WC gives AgAl3P2Se2 (P-4m2) (remark: doubtful: it includes the strain energy of another functional's geometry) a formation energy per atom of -0.6 eV per atom. PET-OMAD-S (machine-learned potential) gives In2Mg3Ge3 (No. 71) a formation energy per atom of 0.0 eV per atom. HSE06 predicts that HfBaSe3 (No. 140) (remark: doubtful: it includes the strain energy of another functional's geometry) has a formation energy per atom of -1.8 eV per atom. PBEsol gives CdScCsF6 (No. 149) a formation energy per atom of -3.1 eV per atom. LDA predicts that Sn2TiMnY (No. 119) (remark: doubtful: it includes the strain energy of another functional's geometry) has a formation energy per atom of -0.3 eV per atom. r2SCAN predicts that Pd2Fr2Br3Cl3 (No. 166) has a formation energy per atom of -1.2 eV per atom. r2SCAN gives Nb2HfSi2C5 (No. 160) a formation energy per atom of -0.1 eV per atom. PBEsol predicts that Sr6MoW3O18 (R3) has a formation energy per atom of -2.7 eV per atom. LDA predicts that Sn3TaSSe7 (No. 156) has a formation energy per atom of -0.4 eV per atom. r2SCAN gives MgCd5Te5S (No. 8) a formation energy per atom of -0.5 eV per atom. HSE06 gives Mn2MgSSe2 (No. 44) (remark: not the ground state) a formation energy per atom of -1.2 eV per atom. SevenNet-l3i5 (machine-learned potential) gives Cr2Sc2CSi2 (No. 12) (remark: doubtful: it relaxed to a cell whose proportions differ from the given one's by over 8%) a formation energy per atom of -0.6 eV per atom. SevenNet-l3i5 (machine-learned potential) gives AgSeO3 (No. 12) (remark: doubtful: it includes the strain energy of another functional's geometry) a formation energy per atom of -0.5 eV per atom. HSE06 predicts that Cd6Zn2Se5Te3 (P3m1) has a formation energy per atom of -0.7 eV per atom. PBEsol predicts that magnesium sesquicarbide (Mg2C3) (No. 12) has a formation energy per atom of 0.2 eV per atom. Measurements on Mg2C3 (Pnnm) find a formation enthalpy of 79.5 kJ/mol, or 0.165 eV/atom (298 K). HSE06 gives Al4CuAg2Ir (No. 156) (remark: doubtful: it includes the strain energy of another functional's geometry) a formation energy per atom of -0.3 eV per atom.